Relaxed structures from a DFT study of these cases:
- interstitial C in LuSi (Cmcm)
- interstitial C next to a vacancy of Lu in LuSi (Cmcm)
- C on Si's site in LuSi (Cmcm)

They can include metastable forms and reference structures, such as a clean host or a free molecule. Learned potentials proposed many of the starting structures, and made any amorphous part.

A periodic cell (CLu96Si96), relaxed in r2SCAN:
193
Lattice="16.5366 0 0 -8.2683 10.233 -11.2489 -8.2683 10.233 11.2489" pbc="T T T"
Si -6.195 9.427 -10.31
Si -2.073 9.427 -10.31
Si 2.05 9.401 -10.308
Si 6.219 9.401 -10.308
Lu 4.134 8.813 -8.457
Si 2.073 11.043 -8.468
Si 6.195 11.043 -8.468
Lu -4.134 8.8 -8.446
Lu -0.006 8.794 -8.433
Lu 8.274 8.794 -8.433
Si -6.196 11.038 -8.432
Si -2.072 11.038 -8.432
Lu -2.076 6.559 -6.566
Lu 2.066 6.558 -6.569
Lu 6.202 6.558 -6.569
Lu 10.344 6.559 -6.566
Si -6.2 9.433 -6.561
Si -2.068 9.433 -6.561
Si 2.072 9.437 -6.576
Si 6.197 9.437 -6.576
Lu -8.277 11.673 -6.573
Lu -4.134 11.673 -6.557
Lu 0.009 11.673 -6.573
Lu 4.134 11.677 -6.566
Si -4.134 5.946 -4.705
Si 0.001 5.932 -4.695
Si 4.134 5.922 -4.696
Si 8.267 5.932 -4.695
Lu -4.134 8.8 -4.683
Lu 0.003 8.8 -4.692
Lu 4.134 8.796 -4.693
Lu 8.266 8.8 -4.692
Si -6.207 11.04 -4.689
Si -2.061 11.04 -4.689
Si 2.071 11.037 -4.693
Si 6.197 11.037 -4.693
Lu -10.339 13.912 -4.693
Lu -6.209 13.913 -4.691
Lu -2.06 13.913 -4.691
Lu 2.071 13.912 -4.693
Si -8.274 16.149 -4.69
Si 0.006 16.149 -4.69
Si -12.402 16.162 -4.673
Si -4.134 16.159 -4.684
Si 0.033 4.327 -2.839
Si 4.134 4.314 -2.816
Si 8.235 4.327 -2.839
Lu -2.073 6.536 -2.808
Lu 10.341 6.536 -2.808
Lu 2.076 6.559 -2.819
Lu 6.192 6.559 -2.819
Si -6.208 9.431 -2.816
Si -2.061 9.431 -2.816
Si 2.069 9.43 -2.815
Si 6.199 9.43 -2.815
Lu -8.274 11.669 -2.815
Lu -4.134 11.673 -2.816
Lu 0.006 11.669 -2.815
Lu 4.134 11.67 -2.817
Si -8.273 14.54 -2.814
Si -4.134 14.544 -2.815
Si 0.005 14.54 -2.814
Si 4.134 14.544 -2.813
Lu -10.337 16.781 -2.808
Lu -6.206 16.773 -2.815
Lu -2.063 16.773 -2.815
Lu 2.068 16.781 -2.808
Si 12.402 4.271 -2.628
C 12.402 3.147 -0.937
Lu -1.926 3.645 -0.937
Lu 10.195 3.645 -0.937
Lu 2.074 3.68 -0.937
Lu 6.195 3.68 -0.937
Si 0.02 5.926 -0.937
Si 4.134 5.923 -0.937
Si 8.248 5.926 -0.937
Si -4.134 6.055 -0.937
Lu -4.134 8.847 -0.937
Lu 0.002 8.797 -0.937
Lu 4.134 8.8 -0.937
Lu 8.267 8.797 -0.937
Si -6.207 11.041 -0.937
Si -2.061 11.041 -0.937
Si 2.069 11.037 -0.937
Si 6.199 11.037 -0.937
Lu -10.338 13.907 -0.937
Lu -6.203 13.909 -0.937
Lu -2.065 13.909 -0.937
Lu 2.07 13.907 -0.937
Si -12.402 16.133 -0.937
Si -8.27 16.138 -0.937
Si -4.134 16.149 -0.937
Si 0.002 16.138 -0.937
Lu -12.402 19.021 -0.937
Lu -8.292 19 -0.937
Lu -4.134 19.021 -0.937
Lu 0.024 19 -0.937
Lu 12.402 1.473 0.785
Si 12.402 4.271 0.754
Lu 0.024 1.431 0.942
Lu 4.134 1.436 0.938
Lu 8.244 1.431 0.942
Si 4.134 4.314 0.941
Lu -2.073 6.536 0.933
Lu 10.341 6.536 0.933
Lu 2.076 6.559 0.944
Lu 6.192 6.559 0.944
Si -6.208 9.431 0.941
Si -2.061 9.431 0.941
Si 2.069 9.43 0.94
Si 6.199 9.43 0.94
Lu -8.274 11.669 0.94
Lu -4.134 11.673 0.941
Lu 0.006 11.669 0.94
Lu 4.134 11.67 0.943
Si -8.273 14.54 0.939
Si -4.134 14.544 0.94
Si 0.005 14.54 0.939
Si 4.134 14.544 0.938
Lu -10.337 16.781 0.933
Lu -6.206 16.773 0.94
Lu -2.063 16.773 0.94
Lu 2.068 16.781 0.933
Si 0.033 4.327 0.964
Si 8.235 4.327 0.964
Lu -2.104 3.688 2.765
Lu 2.079 3.682 2.826
Lu 6.19 3.682 2.826
Lu 10.372 3.688 2.765
Si -4.134 5.946 2.83
Si 0.001 5.932 2.82
Si 4.134 5.922 2.821
Si 8.267 5.932 2.82
Lu -4.134 8.8 2.808
Lu 0.003 8.8 2.817
Lu 4.134 8.796 2.818
Lu 8.266 8.8 2.817
Si -6.207 11.04 2.815
Si -2.061 11.04 2.815
Si 2.071 11.037 2.819
Si 6.197 11.037 2.819
Lu -10.339 13.912 2.818
Lu -6.209 13.913 2.816
Lu -2.06 13.913 2.816
Lu 2.071 13.912 2.818
Si -8.274 16.149 2.815
Si 0.006 16.149 2.815
Si -12.402 16.162 2.798
Si -4.134 16.159 2.809
Si -0.015 4.312 4.674
Si 4.134 4.319 4.697
Si 8.283 4.312 4.674
Si 12.402 4.324 4.676
Lu -2.076 6.559 4.691
Lu 2.066 6.558 4.695
Lu 6.202 6.558 4.695
Lu 10.344 6.559 4.691
Si -6.2 9.433 4.686
Si -2.068 9.433 4.686
Si 2.072 9.437 4.701
Si 6.197 9.437 4.701
Lu -8.277 11.673 4.698
Lu -4.134 11.673 4.682
Lu 0.009 11.673 4.698
Lu 4.134 11.677 4.691
Si -8.283 14.545 4.7
Si 0.015 14.545 4.7
Si -4.134 14.552 4.677
Si 4.134 14.557 4.699
Lu -6.19 13.915 6.548
Lu -2.079 13.915 6.548
Lu -4.134 8.8 6.571
Lu -0.006 8.794 6.558
Lu 4.134 8.813 6.582
Lu 8.274 8.794 6.558
Si -6.196 11.038 6.558
Si -2.072 11.038 6.558
Si 2.073 11.043 6.593
Si 6.195 11.043 6.593
Lu -10.372 13.921 6.609
Lu 2.104 13.921 6.609
Si -6.195 9.427 8.435
Si -2.073 9.427 8.435
Si 2.05 9.401 8.433
Si 6.219 9.401 8.433
Lu -8.244 11.664 8.432
Lu -4.134 11.669 8.436
Lu -0.024 11.664 8.432
Lu 4.134 11.706 8.589
Si 1.976 10.939 10.311
Si 6.293 10.939 10.311
Si -6.192 11.033 10.311
Si -2.077 11.033 10.311

A periodic cell (CLu95Si96), relaxed in r2SCAN:
192
Lattice="16.5366 0 0 -8.2683 10.233 -11.2489 -8.2683 10.233 11.2489" pbc="T T T"
Si -6.212 9.428 -10.316
Si -2.056 9.428 -10.316
Si 2.075 9.455 -10.31
Si 6.193 9.455 -10.31
Si -6.221 11.049 -8.461
Si -2.047 11.049 -8.461
Lu -4.134 8.804 -8.444
Lu 0.01 8.8 -8.447
Lu 4.134 8.791 -8.414
Lu 8.258 8.8 -8.447
Si 2.031 11.013 -8.39
Si 6.237 11.013 -8.39
Lu -2.062 6.557 -6.571
Lu 10.33 6.557 -6.571
Si -6.206 9.441 -6.575
Si -2.062 9.441 -6.575
Lu -8.256 11.672 -6.552
Lu -4.134 11.676 -6.585
Lu -0.012 11.672 -6.552
Lu 2.062 6.547 -6.548
Lu 6.206 6.547 -6.548
Si 2.06 9.411 -6.532
Si 6.208 9.411 -6.532
Lu 4.134 11.661 -6.542
Si -0.011 5.907 -4.679
Si 4.134 5.913 -4.679
Si 8.279 5.907 -4.679
Si -4.134 5.974 -4.71
Lu -4.134 8.823 -4.705
Lu -0.012 8.792 -4.678
Lu 4.134 8.787 -4.673
Lu 8.28 8.792 -4.678
Si -6.196 11.042 -4.69
Si -2.072 11.042 -4.69
Si 2.059 11.03 -4.678
Si 6.209 11.03 -4.678
Lu -10.335 13.908 -4.688
Lu -6.196 13.917 -4.692
Lu -2.073 13.917 -4.692
Lu 2.067 13.908 -4.688
Si -8.266 16.15 -4.685
Si -0.002 16.15 -4.685
Si -12.402 16.15 -4.685
Si -4.134 16.159 -4.699
Si 12.402 4.424 -2.875
Si -0.037 4.296 -2.8
Si 4.134 4.304 -2.81
Si 8.305 4.296 -2.8
Lu 2.057 6.544 -2.808
Lu 6.211 6.544 -2.808
Lu -2.072 6.571 -2.82
Lu 10.34 6.571 -2.82
Si -6.193 9.439 -2.814
Si -2.075 9.439 -2.814
Si 2.062 9.423 -2.806
Si 6.207 9.423 -2.806
Lu -8.265 11.669 -2.807
Lu -4.134 11.68 -2.811
Lu -0.004 11.669 -2.807
Lu 4.134 11.664 -2.809
Si -8.267 14.541 -2.814
Si -0.002 14.541 -2.814
Si 4.134 14.541 -2.813
Si -4.134 14.556 -2.814
Lu -10.338 16.78 -2.814
Lu -6.196 16.783 -2.814
Lu -2.072 16.783 -2.814
Lu 2.07 16.78 -2.814
C 12.402 1.378 -1.063
Lu -2.197 3.628 -0.965
Lu 10.465 3.628 -0.965
Lu -4.134 19.108 -0.96
Lu 2.058 3.674 -0.94
Lu 6.21 3.674 -0.94
Si -4.134 5.932 -0.941
Si -0.024 5.912 -0.945
Si 4.134 5.912 -0.94
Si 8.293 5.912 -0.945
Lu -4.134 8.808 -0.933
Lu -0.01 8.794 -0.936
Lu 4.134 8.79 -0.936
Lu 8.278 8.794 -0.936
Si -6.199 11.044 -0.936
Si -2.07 11.044 -0.936
Si 2.065 11.03 -0.936
Si 6.203 11.03 -0.936
Lu -10.335 13.908 -0.937
Lu -6.199 13.916 -0.936
Lu -2.069 13.916 -0.936
Lu 2.066 13.908 -0.937
Si -12.402 16.148 -0.939
Si -8.268 16.149 -0.94
Si 0 16.149 -0.94
Si -4.134 16.169 -0.936
Lu -12.402 19.029 -0.937
Lu -8.25 19.013 -0.943
Lu -0.018 19.013 -0.943
Lu -0.082 1.437 0.886
Lu 4.134 1.433 0.925
Lu 8.35 1.437 0.886
Si -0.042 4.309 0.911
Si 4.134 4.307 0.932
Si 8.31 4.309 0.911
Lu 2.057 6.547 0.927
Lu 6.211 6.547 0.927
Lu -2.068 6.566 0.937
Lu 10.337 6.566 0.937
Si -6.197 9.439 0.941
Si -2.071 9.439 0.941
Si 2.065 9.424 0.937
Si 6.203 9.424 0.937
Lu -8.268 11.672 0.937
Lu -4.134 11.679 0.943
Lu 0 11.672 0.937
Lu 4.134 11.667 0.934
Si -8.266 14.546 0.938
Si -0.002 14.546 0.938
Si 4.134 14.55 0.936
Si -4.134 14.555 0.94
Lu -10.334 16.786 0.938
Lu -6.196 16.798 0.932
Lu -2.072 16.798 0.932
Lu 2.066 16.786 0.938
Si 12.402 4.384 0.989
Lu 12.402 1.48 1.172
Lu -2.057 3.687 2.823
Lu 2.05 3.681 2.79
Lu 6.219 3.681 2.79
Lu 10.326 3.687 2.823
Si -0.006 5.914 2.803
Si 4.134 5.92 2.802
Si 8.274 5.914 2.803
Si -4.134 5.955 2.827
Lu -4.134 8.812 2.816
Lu -0.006 8.797 2.807
Lu 4.134 8.791 2.805
Lu 8.274 8.797 2.807
Si -6.204 11.044 2.818
Si -2.064 11.044 2.818
Si 2.065 11.039 2.812
Si 6.203 11.039 2.812
Lu -10.338 13.916 2.81
Lu -6.202 13.919 2.817
Lu -2.066 13.919 2.817
Lu 2.07 13.916 2.81
Si -12.402 16.168 2.805
Si -8.265 16.157 2.81
Si -4.134 16.156 2.819
Si -0.004 16.157 2.81
Si 0.003 4.314 4.689
Si 4.134 4.314 4.67
Si 8.265 4.314 4.689
Si 12.402 4.305 4.684
Lu -2.064 6.551 4.691
Lu 2.065 6.557 4.679
Lu 6.203 6.557 4.679
Lu 10.332 6.551 4.691
Si -6.203 9.433 4.687
Si -2.066 9.433 4.687
Si 2.057 9.435 4.681
Si 6.211 9.435 4.681
Lu -8.279 11.667 4.704
Lu -4.134 11.672 4.694
Lu 0.01 11.667 4.704
Lu 4.134 11.669 4.668
Si -8.278 14.546 4.69
Si -4.134 14.544 4.696
Si 0.009 14.546 4.69
Si 4.134 14.547 4.7
Lu -4.134 8.792 6.559
Lu -0.01 8.784 6.555
Lu 4.134 8.83 6.564
Lu 8.278 8.784 6.555
Si -6.206 11.038 6.566
Si -2.062 11.038 6.566
Si 2.117 11 6.586
Si 6.151 11 6.586
Lu -10.354 13.896 6.563
Lu -6.212 13.908 6.573
Lu -2.057 13.908 6.573
Lu 2.085 13.896 6.563
Si -6.199 9.423 8.435
Si -2.069 9.423 8.435
Si 2.042 9.387 8.402
Si 6.226 9.387 8.402
Lu -8.285 11.659 8.433
Lu -4.134 11.662 8.443
Lu 0.016 11.659 8.433
Si 2.337 11.085 10.146
Si 5.931 11.085 10.146
Si -6.237 11.03 10.31
Si -2.032 11.03 10.31

A periodic cell (CLu95Si96), relaxed in r2SCAN:
192
Lattice="16.5366 0 0 -8.2683 10.233 -11.2489 -8.2683 10.233 11.2489" pbc="T T T"
Si -6.205 9.427 -10.306
Si -2.065 9.418 -10.303
Si 2.069 9.393 -10.291
Si 6.207 9.432 -10.321
Si -2.043 11.04 -8.457
Si 6.187 11.038 -8.455
Lu -4.134 8.793 -8.427
Lu 0.01 8.788 -8.432
Lu 4.127 8.785 -8.438
Lu 8.267 8.791 -8.432
Si -6.209 11.033 -8.438
Si 2.071 11.016 -8.449
Lu -2.062 6.555 -6.561
Lu 6.2 6.553 -6.564
Si -6.204 9.429 -6.564
Si -2.059 9.438 -6.568
Si 6.195 9.429 -6.567
Lu -8.278 11.669 -6.571
Lu -4.127 11.671 -6.574
Lu 0.008 11.67 -6.571
Lu 4.131 11.667 -6.569
Lu 2.065 6.544 -6.545
Lu 10.338 6.538 -6.541
Si 2.067 9.418 -6.544
Si 0.003 5.915 -4.685
Si 4.131 5.919 -4.687
Si 8.258 5.946 -4.689
Si -4.118 5.963 -4.689
Lu -4.131 8.823 -4.696
Lu 0 8.8 -4.682
Lu 4.135 8.799 -4.685
Lu 8.266 8.809 -4.689
Si -6.202 11.044 -4.693
Si -2.061 11.047 -4.692
Si 2.068 11.035 -4.687
Si 6.197 11.039 -4.691
Lu -10.342 13.91 -4.691
Lu -6.202 13.911 -4.693
Lu -2.06 13.916 -4.691
Lu 2.068 13.909 -4.691
Si -12.404 16.145 -4.69
Si -8.279 16.147 -4.689
Si -4.128 16.152 -4.693
Si 0.004 16.15 -4.689
Si -0.002 4.305 -2.812
Si 4.129 4.312 -2.812
Si 8.195 4.406 -2.812
Si 12.481 4.467 -2.812
Lu -2.04 6.596 -2.812
Lu 2.067 6.557 -2.812
Lu 6.184 6.577 -2.812
Lu 10.335 6.577 -2.812
Si -6.2 9.443 -2.812
Si 2.069 9.446 -2.812
Si 6.2 9.441 -2.812
Si -2.067 9.451 -2.812
Lu -8.271 11.671 -2.812
Lu -4.132 11.677 -2.812
Lu 0.004 11.675 -2.812
Lu 4.132 11.672 -2.812
Si -8.276 14.537 -2.812
Si -4.128 14.545 -2.812
Si 0.003 14.545 -2.812
Si 4.133 14.541 -2.812
Lu -6.204 16.73 -2.812
Lu -10.34 16.783 -2.812
Lu -2.067 16.795 -2.812
Lu 2.071 16.78 -2.812
Lu 10.377 3.617 -1.123
Lu -2.065 3.669 -0.955
Lu 2.068 3.678 -0.939
Lu 6.185 3.681 -0.935
Si 0.003 5.915 -0.939
Si 4.131 5.919 -0.937
Si 8.258 5.946 -0.935
Si -4.118 5.963 -0.935
Lu -4.131 8.823 -0.928
Lu 0 8.8 -0.942
Lu 4.135 8.799 -0.94
Lu 8.266 8.809 -0.936
Si -6.202 11.044 -0.931
Si -2.061 11.047 -0.933
Si 2.068 11.035 -0.937
Si 6.197 11.039 -0.933
Lu -10.342 13.91 -0.934
Lu -6.202 13.911 -0.931
Lu -2.06 13.916 -0.933
Lu 2.068 13.909 -0.933
Si -12.404 16.145 -0.934
Si -8.279 16.147 -0.935
Si -4.128 16.152 -0.932
Si 0.004 16.15 -0.935
Lu -12.41 19.021 -0.934
Lu -8.264 19.045 -0.942
Lu 0.004 19.021 -0.943
Lu -4.143 19.063 -0.949
Lu -0.01 1.43 0.923
Lu 4.126 1.431 0.947
Lu 8.333 1.421 0.864
Lu 12.361 1.426 0.909
Si -0.008 4.307 0.931
Si 4.131 4.31 0.94
Si 8.289 4.301 0.898
Si 12.397 4.306 0.89
Lu 2.065 6.544 0.921
Lu 10.338 6.538 0.916
Lu -2.062 6.555 0.937
Lu 6.2 6.553 0.939
Si -6.204 9.429 0.939
Si -2.059 9.438 0.944
Si 2.067 9.418 0.92
Si 6.195 9.429 0.943
Lu -8.278 11.669 0.946
Lu -4.127 11.671 0.95
Lu 0.008 11.67 0.947
Lu 4.131 11.667 0.945
Si -8.276 14.541 0.942
Si -4.126 14.542 0.944
Si 0.006 14.545 0.945
Si 4.131 14.546 0.945
Lu -10.339 16.781 0.945
Lu -6.203 16.784 0.93
Lu -2.063 16.789 0.942
Lu 2.068 16.784 0.943
Lu -2.08 3.676 2.796
Lu 2.063 3.678 2.81
Lu 6.217 3.676 2.795
Lu 10.34 3.669 2.805
Si -4.139 5.925 2.801
Si -0.002 5.913 2.81
Si 4.135 5.914 2.811
Si 8.276 5.91 2.796
Lu -4.134 8.793 2.802
Lu 0.01 8.788 2.808
Lu 4.127 8.785 2.813
Lu 8.267 8.791 2.808
Si -6.209 11.033 2.813
Si -2.043 11.04 2.833
Si 2.071 11.016 2.824
Si 6.187 11.038 2.831
Lu -10.348 13.909 2.828
Lu -6.206 13.911 2.814
Lu -2.052 13.909 2.83
Lu 2.072 13.902 2.82
Si -8.27 16.146 2.815
Si -4.133 16.147 2.813
Si 0.008 16.143 2.829
Si -12.407 16.158 2.823
Si -0.008 4.308 4.682
Si 4.142 4.309 4.68
Si 8.274 4.312 4.68
Si 12.399 4.313 4.679
Lu -2.07 6.548 4.68
Lu 2.065 6.551 4.695
Lu 6.206 6.556 4.683
Lu 10.337 6.551 4.681
Si -6.205 9.427 4.682
Si -2.065 9.418 4.679
Si 2.069 9.393 4.667
Si 6.207 9.432 4.696
Lu -8.279 11.663 4.701
Lu -4.143 11.664 4.677
Lu 4.093 11.659 4.716
Si -8.277 14.54 4.694
Si -4.137 14.543 4.685
Si 0.021 14.534 4.726
Si 4.129 14.538 4.734
Lu 0.064 11.654 4.761
Si -2.092 11.021 6.539
Lu -4.142 8.788 6.559
Lu 0.004 8.812 6.566
Lu 4.125 8.83 6.574
Lu 8.272 8.788 6.567
Si -6.202 11.035 6.558
Si 6.146 11.01 6.598
Lu -10.334 13.902 6.58
Lu -6.2 13.911 6.564
Lu -2.084 13.914 6.559
Lu 2.109 13.85 6.748
Si 2.184 11.094 6.851
Si 2.048 9.273 8.437
Si -6.194 9.425 8.437
Si -2.087 9.423 8.437
Si 6.208 9.426 8.437
Lu -8.246 11.658 8.437
Lu -4.139 11.668 8.437
Lu -0.119 11.683 8.437
C 2.121 12.226 8.437
Si 2.184 11.094 10.022
Si -6.202 11.035 10.316
Si -2.092 11.021 10.334
Si 6.146 11.01 10.275

A periodic cell (CLu95Si96), relaxed in r2SCAN:
192
Lattice="16.5366 0 0 -8.2683 10.233 -11.2489 -8.2683 10.233 11.2489" pbc="T T T"
Si -6.201 9.434 -10.304
Si -2.067 9.434 -10.304
Si 2.056 9.435 -10.322
Si 6.212 9.435 -10.322
Lu -4.134 8.808 -8.429
Lu -0.001 8.799 -8.435
Lu 4.134 8.797 -8.442
Lu 8.269 8.799 -8.435
Si -6.209 11.044 -8.437
Si -2.059 11.044 -8.437
Si 2.067 11.038 -8.445
Si 6.201 11.038 -8.445
Lu -2.069 6.549 -6.567
Lu 10.338 6.549 -6.567
Lu 2.077 6.56 -6.569
Lu 6.191 6.56 -6.569
Si -6.207 9.438 -6.563
Si -2.062 9.438 -6.563
Si 2.068 9.429 -6.563
Si 6.2 9.429 -6.563
Lu -8.274 11.67 -6.562
Lu -4.134 11.678 -6.562
Lu 0.006 11.67 -6.562
Lu 4.134 11.667 -6.564
Si 0.016 5.919 -4.691
Si 4.134 5.919 -4.689
Si 8.252 5.919 -4.691
Si -4.134 6.023 -4.685
Lu -4.134 8.841 -4.688
Lu -0.001 8.791 -4.686
Lu 4.134 8.795 -4.689
Lu 8.269 8.791 -4.686
Si -6.207 11.04 -4.684
Si -2.062 11.04 -4.684
Si 2.069 11.033 -4.686
Si 6.199 11.033 -4.686
Lu -10.338 13.904 -4.688
Lu -6.202 13.913 -4.689
Lu -2.066 13.913 -4.689
Lu 2.07 13.904 -4.688
Si -12.402 16.131 -4.688
Si -8.273 16.139 -4.687
Si 0.004 16.139 -4.687
Si -4.134 16.161 -4.689
Si 12.402 4.13 -3.069
Si 0.026 4.311 -2.795
Si 4.134 4.309 -2.81
Si 8.242 4.311 -2.795
Lu -2.083 6.513 -2.823
Lu 10.351 6.513 -2.823
Lu 2.074 6.553 -2.808
Lu 6.194 6.553 -2.808
Si -6.207 9.422 -2.809
Si -2.062 9.422 -2.809
Si 2.068 9.424 -2.809
Si 6.2 9.424 -2.809
Lu -8.274 11.664 -2.809
Lu -4.134 11.671 -2.808
Lu 0.006 11.664 -2.809
Lu 4.134 11.664 -2.808
Si -8.273 14.537 -2.814
Si 0.004 14.537 -2.814
Si 4.134 14.539 -2.813
Si -4.134 14.55 -2.814
Lu -10.342 16.776 -2.815
Lu -6.206 16.786 -2.811
Lu -2.062 16.786 -2.811
Lu 2.074 16.776 -2.815
Lu -2.113 3.667 -0.993
Lu 10.381 3.667 -0.993
Lu -4.134 19.068 -0.958
Lu 2.08 3.679 -0.926
Lu 6.189 3.679 -0.926
Si -4.134 5.948 -0.915
Si 0 5.921 -0.939
Si 4.134 5.919 -0.931
Si 8.269 5.921 -0.939
Lu -4.134 8.796 -0.942
Lu 0.001 8.792 -0.933
Lu 4.134 8.793 -0.929
Lu 8.267 8.792 -0.933
Si -6.208 11.035 -0.936
Si -2.06 11.035 -0.936
Si 2.07 11.031 -0.93
Si 6.198 11.031 -0.93
Lu -10.338 13.906 -0.935
Lu -6.206 13.912 -0.94
Lu -2.062 13.912 -0.94
Lu 2.069 13.906 -0.935
Si -12.402 16.149 -0.948
Si -8.275 16.143 -0.941
Si 0.006 16.143 -0.941
Si -4.134 16.164 -0.944
Lu -12.402 19.027 -0.936
Lu -8.285 19.017 -0.933
Lu 0.017 19.017 -0.933
Lu -0.01 1.436 0.918
Lu 4.134 1.44 0.947
Lu 8.278 1.436 0.918
Lu 12.402 1.436 0.933
Si -0.02 4.309 0.919
Si 4.134 4.321 0.948
Si 8.289 4.309 0.919
Si 12.402 4.312 0.911
Lu -2.079 6.55 0.931
Lu 10.347 6.55 0.931
Lu 2.064 6.559 0.94
Lu 6.204 6.559 0.94
Si -6.202 9.431 0.938
Si -2.067 9.431 0.938
Lu -8.277 11.67 0.949
Lu -4.134 11.671 0.931
Lu 0.009 11.67 0.949
Lu 4.134 11.676 0.939
Si -8.276 14.543 0.941
Si 0.008 14.543 0.941
Si -4.134 14.552 0.923
Si 4.134 14.552 0.943
Lu -10.339 16.788 0.932
Lu -6.203 16.795 0.922
Lu -2.065 16.795 0.922
Lu 2.071 16.788 0.932
Si 2.072 9.436 0.956
Si 6.196 9.436 0.956
Lu -2.072 3.677 2.805
Lu 2.058 3.686 2.808
Lu 6.21 3.686 2.808
Lu 10.34 3.677 2.805
Si -4.134 5.921 2.822
Si -0.008 5.917 2.806
Si 4.134 5.934 2.816
Si 8.276 5.917 2.806
Lu -4.134 8.797 2.82
Lu -0.004 8.797 2.809
Lu 4.134 8.821 2.843
Lu 8.273 8.797 2.809
Si -6.198 11.037 2.81
Si -2.07 11.037 2.81
Lu -10.355 13.925 2.833
Lu -6.188 13.916 2.794
Lu -2.08 13.916 2.794
Lu 2.087 13.925 2.833
Si -12.402 16.201 2.783
Si -8.264 16.163 2.8
Si -4.134 16.157 2.798
Si -0.004 16.163 2.8
Si 2.074 11.053 2.855
Si 6.194 11.053 2.855
Si -0.005 4.309 4.684
Si 4.134 4.32 4.682
Si 8.273 4.309 4.684
Si 12.402 4.308 4.685
Lu -2.071 6.546 4.686
Lu 10.339 6.546 4.686
Lu 2.063 6.555 4.687
Lu 6.205 6.555 4.687
Si -6.195 9.426 4.683
Si -2.074 9.426 4.683
Si 2.046 9.422 4.704
Si 6.223 9.422 4.704
Lu -8.249 11.657 4.699
Lu -4.134 11.669 4.683
Lu -0.02 11.657 4.699
Si -4.134 14.549 4.677
Si -8.233 14.558 4.654
Si -0.035 14.558 4.654
Si 4.134 14.569 4.796
Lu 4.134 11.737 4.871
C 4.134 13.426 6.457
Lu -10.204 13.864 6.528
Lu 1.935 13.864 6.528
Lu -4.134 8.786 6.56
Lu -0.032 8.767 6.569
Lu 4.134 8.832 6.594
Lu 8.3 8.767 6.569
Si 2.033 10.947 6.602
Si 6.235 10.947 6.602
Si -6.187 11.032 6.562
Si -2.081 11.032 6.562
Lu -6.19 13.91 6.557
Lu -2.078 13.91 6.557
Si -6.183 9.423 8.442
Si -2.085 9.423 8.442
Si 2.036 9.409 8.447
Si 6.232 9.409 8.447
Lu -8.22 11.652 8.445
Lu -4.134 11.666 8.44
Lu -0.048 11.652 8.445
Si -6.191 11.034 10.322
Si -2.077 11.034 10.322
Si 2.102 11.006 10.272
Si 6.166 11.006 10.272
